r2SCAN+U run on Cr2MnZnF8 in C2/m, No. 12 finished: electric field gradient Vzz at Zn = -3.97 ×10²¹ V/m², zinc electric field gradient (EFG) asymmetry parameter = 0.99, abs(CQ) for Zn = 11.7 MHz, position of the highest-frequency peak in the zinc NQR spectrum = 3.10 MHz, electric field gradient Vzz at Mn = 4.75 ×10²¹ V/m², manganese electric field gradient (EFG) asymmetry parameter = 0.63
DFT-r2SCAN run on Ca6Ge2NF in Fm-3m finished: electric field gradient Vzz at F = 0.00 ×10²¹ V/m²
DFT-r2SCAN run on Sn2NbTa4 in R-3m, No. 166 finished: electric field gradient Vzz at Nb = -10.2 ×10²¹ V/m², niobium electric field gradient (EFG) asymmetry parameter = 0.00, abs(CQ) for Nb = 79.0 MHz, position of the highest-frequency peak in the niobium NQR spectrum = 13.2 MHz, electric field gradient Vzz at Sn = 1.51 ×10²¹ V/m², tin electric field gradient (EFG) asymmetry parameter = 0.00
DFT-r2SCAN run on Sn2TaTi3 in Cmmm, No. 65 finished: electric field gradient Vzz at Ta = -9.17 ×10²¹ V/m², tantalum electric field gradient (EFG) asymmetry parameter = 0.80, abs(CQ) for Ta = 703 MHz, position of the highest-frequency peak in the tantalum NQR spectrum = 140 MHz, electric field gradient Vzz at Sn = 3.49 ×10²¹ V/m², tin electric field gradient (EFG) asymmetry parameter = 0.79